DFT results

r2SCAN+rVV10 predicts that Mo(110) on HfSiO4(100) (zircon structure) (remark: this method failed a lab check: a work of adhesion's change between two substrates) has an interface separation energy of 1.26 J/m^2, an interfacial work of adhesion (bounded above by 2γ of the metal) of 1.26 J/m^2 and a contact angle of 129 deg.
r2SCAN+rVV10 predicts that rock-salt LiI(100) deposited on rhombohedral KNdTe2(10-14) has a work of separation per unit area of 0.296 J/m^2, a smallest cross-interface atomic separation of 2.82 angstrom and an interface dipole potential of -0.0480 eV.